Sc2CrN3 in C2/m by HSE06 (remark: doubtful: the cell isn't fully relaxed) -> largest spin moment on one atom 2.666 μB
Zn₂BeMnO₄ in I-42m, #121 by PBEsol+SOC -> largest spin moment on one atom 4.317 μB, largest orbital moment on one atom, in size 0.001 μB